DFT results

transition-state theory on rev-vdW-DF2//r²SCAN+rVV10 gives dicarbonyl(methylcyclopentadienyl)(nitrosyl)molybdenum adsorbed on a full inhibitor layer of acetylacetone (enol) (bound by Hacac + NH2* → C5H7O2* + NH3; 3.4 per nm²) on amorphous Si3N4 film surface with NH2 and NH site densities of 4.3 and 4.3 nm⁻², respectively (1.16 nm² cell) (remark: not checked against measurements; one patch of a glass that a learned potential made; the slab has a lower form; with estimated vibrations) a log10(k_des/s⁻¹) for molecular desorption at 150 °C of 12.6. LDA predicts that GaN (wurtzite), In content 8.33% of cation sites ((0001) film at +1% biaxial strain, one quasi-random Ga44In4N48 cell, single domain) (remark: not checked against measurements) has an elastic stiffness C11 of 333 GPa, an elastic stiffness C12 of 121 GPa, an elastic stiffness C13 of 96 GPa, an elastic stiffness C33 of 367 GPa and an elastic stiffness C44 of 92 GPa. harmonic transition-state theory on RPBE//rev-vdW-DF2 gives the H-transfer step from adsorbed SiH3N(CH3)2 to the Mo(321) surface, SiH3N(CH3)2* → SiH2N(CH3)2* + H* (remark: it probably has a faster way to split) a log10 of the forward rate constant in s⁻¹ at 200 °C of 13.0, a log10 of the forward rate constant in s⁻¹ at 300 °C of 13.1, a log10 of the forward rate constant in s⁻¹ at 400 °C of 13.1, a log10 of the reverse rate coefficient in s⁻¹ per surface site at 300 °C, for unit coverages of the reacting species of 5.2 and a log10 of the reaction probability per gas-surface collision at 300 °C of 0.0. transition-state theory on rev-vdW-DF2//r²SCAN+rVV10 predicts that the reaction O-H* + Mo(NMe2)4 → O-Mo(NMe2)3* + HNMe2 (Mo(NMe2)4 = tetrakis(dimethylamido)molybdenum) on a-TiO2 with a surface OH coverage of 4.1 per nm² (1.46 nm² cell, gas at 10 Pa) (remark: not checked against measurements; one patch of a glass that a learned potential made) has an E_a,des of the gaseous product at 250 °C (Arrhenius) of 0.69 eV and a common logarithm of k_des in s⁻¹ for the volatile product at 250 °C of 11.8. RPBE//rev-vdW-DF2 gives H2 adsorbed on Si-terminated MnP-type RhSi(011) (axes b < a < c) (remark: the same calculation in rev-vdW-DF2 missed its lab check) an adsorption energy (negative values indicate binding) of 0.01 eV. HSE06-D3(BJ)//r²SCAN+rVV10 gives the reaction [C4H11O2Si]* + Mo(CO)6 → [C4H11O2Si]Mo(CO)5* + CO at a full inhibitor layer of butyltrihydroxysilane (bound by Si(nBu)(OH)3 + H* → SiC4H11O2* + H2O; 2.8 per nm²) on a-SiO2 with a surface OH coverage of 4.1 per nm² (1.45 nm² cell) (remark: not checked against measurements; one patch of a glass that a learned potential made; the slab has a lower form) a ΔE_rxn (separated reactants → adsorbed products) of 0.38 eV. ωB97M-V//ωB97X-D3(BJ) gives the metathesis reaction RuF5 + Zn(C2H5)2 → Ru(C2H5)F4 + Zn(C2H5)F in the gas phase (remark: not checked against measurements) a Δ_rH(298 K) of -248.1 kJ mol⁻¹, a reaction Gibbs energy Δ_rG at 100 °C and 1 bar of -254.3 kJ mol⁻¹, a reaction Gibbs energy Δ_rG at 200 °C and 1 bar of -256.2 kJ mol⁻¹, a reaction Gibbs energy Δ_rG at 300 °C and 1 bar of -258.1 kJ mol⁻¹ and a reaction Gibbs energy Δ_rG at 400 °C and 1 bar of -260.1 kJ mol⁻¹. HSE06 on r²SCAN geometries gives an In atom (bonded to 5 O; 2.56 Å from the defect) at interstitial H (charge +1; as a hydroxyl; nearest metals Ga at 2.6 Å, In at 2.6 Å, Zn at 2.6 Å, Zn at 2.9 Å and Ga at 3.2 Å) in InGaZnO4 with an amorphous structure (remark: such values missed their lab check, which had only other elements; a learned potential made the glass; includes a lasting rearrangement of the glass) a ¹¹⁵In quadrupolar coupling constant C_Q of 204 MHz. HSE06 ΔSCF on r²SCAN+rVV10 geometries predicts that an S atom (in O2S; bonded to 2 O, and to Si of the surface) of reacted SO2 (inserted into a surface Si-Si bond) on H-covered Si(100)-p(2×1) with all dimers doubly occupied (one H per dimer Si) (coverage 0.85 per nm²) (remark: its lab check passed, but had no case like this; other products may be lower; less sure, as electrons probably drifted into a level that the hole pulls down) has an E_B(S 2p3/2) (adsorbate-free surface E_vac = 0, calibrated to one experimental line) of 170.08 eV. GGA-PBEsol gives antipolar orthorhombic (Pbca) HfO2 with Pb on 9.38% of the cation sites and compensating vacancies on 4.69% of the O sites (stress-free, one quasi-random Hf29Pb3O61 cell) (remark: not checked against measurements) a smallest pseudocubic lattice constant of 5.028 Å, an intermediate axis length of the pseudocubic unit cell of 5.124 Å and a largest of the three pseudocubic cell lengths of 5.258 Å. r²SCAN gives wurtzite GaN with 25% Zn and 25% Hf on the cation sublattice (stress-free, one quasi-random Ga24Zn12Hf12N48 cell) (remark: not checked against measurements) an a of 3.311 Å and a lattice constant c of 5.229 Å. a collision-limit estimate on CCSD(T)//PBE0-D3(BJ) gives the gas-phase reaction Zr(NH2)(OMe)3 → Zr(OMe)3 + NH2 (remark: not checked against measurements) a log10 of an upper bound on the high-pressure rate constant in s⁻¹ at 200 °C of -26.0, a log10 of an upper bound on the high-pressure rate constant in s⁻¹ at 300 °C of -18.2 and a log10 of an upper bound on the high-pressure rate constant in s⁻¹ at 400 °C of -12.8. HSE06 on r²SCAN+rVV10 geometries gives antipolar o-HfO2 (Pbca) containing 12.5 cation% Si in successively filled adjacent cation layers perpendicular to [010] of the polar phase (stress-free, Hf28Si4O64 cell) (remark: not checked against measurements) a calculated band-gap energy (counting any defect levels) of 5.33 eV. optB88-vdW//r²SCAN+rVV10 predicts that the reaction [C5H7O2]* + HfI4 → I* + [C5H7O2]HfI3* at a full inhibitor layer of acetylacetone (enol) (bound by Hacac + OH* → C5H7O2* + H2O; 3.3 per nm²), less one molecule per cell, on a-HfO2 with a surface OH coverage of 6.7 per nm² (1.19 nm² cell) (remark: not checked against measurements; from a constrained structure, not a true saddle; one patch of a glass that a learned potential made; the constraint may raise the top) has a transition-state energy relative to the separated reactants of 0.55 eV and an E_a from the adsorbed state of 1.85 eV. r²SCAN predicts that interstitial H at the (112)[1-10] symmetric tilt grain boundary in C11b WSi2 (one solute atom per 0.82 nm²) (remark: not checked against measurements) has a lowest segregation energy relative to an interstitial site in bulk WSi2 (negative = favored) of -1.10 eV. PBEsol on HSE06 geometries gives a Si dangling bond (backed by three Si, a centre of the Pb family) (charge 0; spin moment 1 μB; 1.0 Å into the Si from the interface; nearest its centre are Si at 0.0 Å, Si at 2.3 Å and Si at 2.3 Å) in a stack of (110) silicon with a nitrided SiO2 dielectric (remark: atoms' shifts narrowly missed their lab check; one small model of the interface) an initial-state O 1s binding energy shift due to the defect, for a single atom 3.7 Å from the defect centre of 0.01 eV, an average initial-state Si 2p BE shift due to the defect for 5 atoms 3.8 Å from its center of 0.00 eV, an initial-state Si 2p binding energy shift due to the defect, for a single atom 3.9 Å from the defect centre of -0.01 eV, an initial-state O 1s binding energy shift due to the defect, for a single atom 4.1 Å from the defect centre of -0.01 eV, an initial-state O 1s binding energy shift due to the defect, for a single atom 4.2 Å from the defect centre of -0.01 eV and an initial-state Si 2p binding energy shift due to the defect, for a single atom 4.3 Å from the defect centre of -0.01 eV.